isotropic Eliashberg theory in r2SCAN run on Mg3ZrN (space group P3m1, no. 156) finished: Tc (isotropic Migdal–Eliashberg) = 0.0 K